Compound  Symmetry  Case  Theory  Remark  Result
Ta2Mo2Si2BC5  #8  close pair  rSCAN  doubtful: it includes the strain energy of another functional's geometry  E_int of the pair (< 0 for attraction) -5.819 eV
Ca2PtAu  #38  (010) surface plane, 5.8 Å film  HSE12s  -  density of states N(E) averaged over approximately E_F ± 0.2 eV 0.376 states/eV per atom